Calculated properties

| formula | case | functional | remark | log10 of the rate constant (s⁻¹) for reaction from the adsorbed state at 300 °C | log10 of the rate constant (s⁻¹) for reaction from the adsorbed state at 400 °C |
|---|---|---|---|---|---|
| Si(100)-(2×1), with one NH2 and one H on each dimer, and every NH2 on the same side of the row | reaction N-H* + GaMe3 → N-GaMe2* + CH4 (first ligand exchange), 1.18 nm² cell | transition-state theory on HSE06-D3(BJ)//r2SCAN+rVV10 with a CCSD(T) cluster correction | r2SCAN+rVV10 missed its lab check on barriers | 2.1 | 3.9 |